Simulation summary

Compound; Symmetry; System; Theory; Surface energy [J/m2]
HfIrGa5; P4/mmm; (100) surface; r2SCAN meta-GGA; 0.9
V3Be2Si; Cmcm; (021) surface; r2SCAN meta-GGA; 3.0
Mg5Mn2O8; Immm; (100) surface; r2SCAN+U; 2.6
TiTa3Si2; Cmmm; (010) surface; r2SCAN meta-GGA; 3.0
LaNiInH2; Amm2; (131) surface, no spin; r2SCAN meta-GGA; 0.8
orthorhombic Y2Zn(012) surface; Pnma, #62; -; r2SCAN meta-GGA; 1.3
triclinic Li13Zn11N12(010) surface; P1, #1; -; r2SCAN meta-GGA; 1.1
LiAlTeSe; Pna21; (010) surface; r2SCAN+rVV10; 0.5
tetragonal KSrTiTaN4(001) surface; P4/nmm, #129; -; r2SCAN meta-GGA; 0.2
TiGeF6; P1; (01-1) surface; r2SCAN meta-GGA; 0.2
rhombohedral Sc7Ta8N16(10-14) surface; R-3m, #166; -; r2SCAN meta-GGA; 1.4
monoclinic gallium ferrite(100) surface; C2/m, #12; -; r2SCAN meta-GGA; 0.6